Au$_{2}$GeSe$_{3}$ [Cmc2$_{1}$, No. 36], (100) plane strained biaxially by +1.5%, remaining dimensions unchanged by r2SCAN+D3(BJ) -> mean nearest-neighbour (NN) spacing 2.396 angstrom, distance from gold to the closest atom in its first coordination shell 2.436 angstrom, longest Au bond length in the first coordination shell 2.443 angstrom
parascandolaite (KMgF$_{3}$) by GW (G₀W₀@PBE) -> computed energy band gap 11.41 eV
CuSnAgIn [Pmm2] by SOGGA11 -> density of states within about 0.2 eV of the Fermi energy 0.374 states/eV per atom
AuCu3-type UAl$_{3}$, uniaxial [001] strain of +2.25%, laterally clamped by PBEsol+SOC (remark: not the ground state) -> density of states within about 0.2 eV of the Fermi energy 1.619 states/eV per atom, largest on-site spin moment 1.523 Bohr magnetons, largest single-atom μ$_{orb}$ (magnitude) 1.657 Bohr magnetons
Pt$_{5}$Se$_{8}$Te$_{2}$ [P3m1, No. 156] by MACE-MPA-0 (machine-learned potential) (remark: doubtful: it includes the strain energy of another functional's geometry) -> formation energy from the elements -0.37 eV per atom
AgCrRh$_{2}$ [P4/mmm, No. 123] by r2SCAN (remark: doubtful: a missing or small moment may come from starting with too little spin, or none) -> ρ 10.81 g/cm^3, lattice parameter a 2.707 angstrom, unit-cell parameter c 7.663 angstrom
TiMo$_{5}$ [P$\bar{3}$m1, No. 164] by TM -> density of states within about 0.2 eV of the Fermi energy 0.528 states/eV per atom
HfZr$_{2}$O [C2, No. 5] by PBEsol -> density of states within about 0.2 eV of the Fermi energy 0.659 states/eV per atom
dry ice (CO$_{2}$), external pressure of 1.5 GPa by rVV10 -> electron effective mass m* 0.72 m₀
Ag$_{5}$Ni$_{3}$ [P2/m, No. 10] by MACE-MPA-0 (machine-learned potential) -> formation energy from the elements 0.18 eV per atom
BiAlO$_{3}$ [Pcca, No. 54] by PBEsol -> Θ$_{D}$ (elastic) 368.9 K
Zn$_{3}$V$_{2}$O$_{8}$ [R$\bar{3}$m, No. 166], biaxially strained by +1% in the (0001) plane by HSE06 -> volume per atom 11.3 Å³/atom
B2 BaS, external pressure of 3 GPa by PBEsol+D3(BJ) -> electron effective mass m* 0.28 m₀
BaSrCd$_{2}$ [R3m, No. 160] by HSE06 -> volume per atom 43.4 Å³/atom
WMoO$_{6}$, two-dimensional crystal, biaxially strained in plane by +1.6% by HSE06 (remark: doubtful) -> CBM depth below vacuum 6.34 eV
Ti5MoFe6 [Immm], +3.6% uniaxial strain along [100] by MVS (remark: doubtful) -> total magnetic moment per atom 0.44 μB per atom